amorphous HfO$_2$ with 6.7 OH/nm², reaction [C5H7O2]* + Hf(MeCp)2Me2 → Me* + [C5H7O2]Hf(MeCp)2Me* (Hf(MeCp)2Me2 = dimethylbis(methylcyclopentadienyl)hafnium) at a full inhibitor layer of acetylacetone (enol) (bound by Hacac + OH* → C5H7O2* + H2O; 3.3 per nm²), 1.19 nm² cell, gas at 10 Pa by transition-state theory on optB88-vdW//r2SCAN+rVV10 (remark: not checked against measurements; from a constrained structure, not a true saddle; one patch of a glass that a learned potential made; the final products' energy is unknown; with estimated vibrations) => log10 of the site-normalised net rate (s⁻¹) at 150 °C, parallel reactions not considered -27.3, log10 of the site-normalised net rate (s⁻¹) at 250 °C, parallel reactions not considered -22.7, log10 of the site-normalised net rate (s⁻¹) at 350 °C, parallel reactions not considered -19.5